* amorphous 84.4HfO$_{2}$-15.6Sc$_{2}$O$_{3}$ (mol%): r2SCAN with HSE06's shift (remark: a learned potential made the glass) theoretical optical band gap E$_{g}$ from the Tauc plot 5.48 eV, real part of the refractive index at 633 nm 2.080
* a-Ge$_{13}$Se$_{50}$Te$_{37}$: r2SCAN with HSE06's shift (remark: a learned potential made the glass; this method failed a lab check: Tauc gap, between like materials) theoretical optical band gap E$_{g}$ from the Tauc plot 0.880 eV
* amorphous 84ZrO$_{2}$-16TiO$_{2}$ (mol%): r2SCAN with HSE06's shift (remark: a learned potential made the glass) theoretical optical band gap E$_{g}$ from the Tauc plot 4.33 eV, real part of the refractive index at 633 nm 2.227
* amorphous Si33As9Te58: r2SCAN with HSE06's shift (remark: a learned potential made the glass; this method failed a lab check: Tauc gap, between like materials) theoretical optical band gap E$_{g}$ from the Tauc plot 1.13 eV
* amorphous 55.6B$_{2}$O$_{3}$-15.4Al$_{2}$O$_{3}$-29.1ZrO$_{2}$ (mol%): r2SCAN with HSE06's shift (remark: a learned potential made the glass) theoretical optical band gap E$_{g}$ from the Tauc plot 5.86 eV, real part of the refractive index at 633 nm 1.668
* amorphous Ge29Sb19Te52: r2SCAN with HSE06's shift (remark: a learned potential made the glass; this method failed a lab check: Tauc gap, between like materials) theoretical optical band gap E$_{g}$ from the Tauc plot 0.535 eV
* amorphous 65.2TiO$_{2}$-24.3ZrO$_{2}$-10.5Bi$_{2}$O$_{3}$ (mol%): r2SCAN with HSE06's shift (remark: a learned potential made the glass) theoretical optical band gap E$_{g}$ from the Tauc plot 3.83 eV, real part of the refractive index at 633 nm 2.369
* amorphous 92HfO$_{2}$-8MgO (mol%): r2SCAN with HSE06's shift (remark: a learned potential made the glass) theoretical optical band gap E$_{g}$ from the Tauc plot 5.56 eV, real part of the refractive index at 633 nm 2.066